First-principles data

NH<sub>3</sub>* → NH<sub>2</sub>* + H* on Mo(110) already carrying 7.1 × 10¹⁴ NH/cm², 1.12 nm² cell
functional: rev-vdW-DF2
remark: this method missed its lab check on clean surfaces' barriers; the layer has a lower arrangement that the search missed; counts from the reactant's rearranged layer; the search may have missed a lower arrangement of the layer; any barrier to entering the layer is left out
energy of the activated complex relative to the reactant in the gas phase: -0.09 eV